Simulation summary

* aqueous [TeO2F(OH)]²⁻, seesaw, singlet: ωB97M-V/SMD//B3LYP-D4 with no outer waters Te charge in Knizia's intrinsic atomic orbital scheme 1.95 e, IAO charge on the F ligand -0.81 e, net charge of the coordinated OH group in the intrinsic atomic orbital basis -0.66 e, IAO charge q(O_oxo), mean per ligand -1.24 e, IAO charge on the most positive H 0.367 e